We ran DFT (r2SCAN) on the (10-1) face of Ga2O3 (space group C2/m) and found that its ionization potential is 6.4 eV.
We ran DFT (r2SCAN) on the (0001) face of GaGe2Te (space group P-3m1) and found that its ionization potential is 5.0 eV.
We ran r²SCAN+U on the (100) surface of La2NiO4 (space group P42/ncm) and found that its ionization potential is 5.2 eV.
When the (001) face of Rb3K(BF4)4 (space group P21/m) is calculated with DFT (r2SCAN), the ionization potential is 9.2 eV.